Calculated properties

compound & space group & method & calculated band gap [eV] \\
\hline
ZnSiAsSb & Cc & r2SCAN+SOC & 0.99 \\